Compound	Space group	Functional	Remark	Result
Ba2AgSbO6	No. 87	AM05	doubtful	reciprocal of the direction-averaged inverse hole effective mass 3.204 m_0
HfTa3Nb3C7	R3m	SevenNet-0 (machine-learned potential)	-	elastic tensor component C44 179.0 GPa; ν (Hill average) 0.303; longitudinal sound velocity vl (polycrystalline) 6.513 km s⁻¹; polycrystalline transverse sound velocity 3.464 km s⁻¹; Debye temperature derived from elastic moduli 510.5 K